Simulation summary

According to r2SCAN, Cs2S5 (space group #12) has a crystal density of 3.343 g/cm³, a mean nearest-neighbour distance of 2.543 Å, a lattice parameter a of 11.61 Å, a b-axis lattice constant of 8.284 Å, a lattice constant c of 4.842 Å and an angle between the a and c axes of the conventional cell of 114.6 deg. Measurements on Cs2S5 (P212121) find a density of 3.19 g/cm³.
At the PBEsol level, Cu4Hg2SnGeO8 (space group #38) shows a crystal density of 7.686 g/cm³, a mean nearest-neighbour distance of 1.926 Å, a lattice parameter a of 6.934 Å, a b-axis lattice constant of 8.099 Å, a lattice constant c of 7.500 Å and a ⟨d⟩ from the O site to its 4 NNs of 2.168 Å.
According to PBEsol, MnCo5Zn6 (space group #65) has a crystal density of 8.869 g/cm³, a mean nearest-neighbour distance of 2.432 Å, a lattice parameter a of 4.017 Å, a b-axis lattice constant of 12.09 Å, a lattice constant c of 5.720 Å and a ⟨d⟩ from the Zn site to its 8 NNs of 2.470 Å.
According to r2SCAN, Ba2Mg4InSn3 (space group P-4m2) has a crystal density of 4.801 g/cm³, a mean nearest-neighbour distance of 3.054 Å, a lattice parameter a of 4.864 Å, a lattice constant c of 12.32 Å and a ⟨d⟩ from the In site to its 4 NNs of 2.952 Å.
At the r2SCAN level, Ta5Pd (space group #12) shows a crystal density of 16.00 g/cm³, a mean nearest-neighbour distance of 2.817 Å, a lattice parameter a of 10.34 Å, a b-axis lattice constant of 3.350 Å, a lattice constant c of 6.397 Å and an angle between the a and c axes of the conventional cell of 108.7 deg.
At the r2SCAN level, V4O5 (space group #87) shows a crystal density of 4.980 g/cm³, a mean nearest-neighbour distance of 2.043 Å, a lattice parameter a of 6.767 Å, a lattice constant c of 4.133 Å and a ⟨d⟩ from the V site to its 6 NNs of 2.093 Å.
At the HSE06 level, NaCuBi2O2Se2 (space group #115) shows a crystal density of 7.803 g/cm³, a mean nearest-neighbour distance of 2.496 Å, a lattice parameter a of 4.003 Å, a lattice constant c of 9.223 Å and a ⟨d⟩ from the Na site to its 8 NNs of 2.742 Å.
At the r²SCAN+rVV10 level, GeIn4STe6 (space group #164) shows a crystal density of 6.242 g/cm³, a mean nearest-neighbour distance of 2.883 Å, a lattice parameter a of 4.190 Å, a lattice constant c of 23.26 Å and a ⟨d⟩ from the In site to its 6 NNs of 2.953 Å.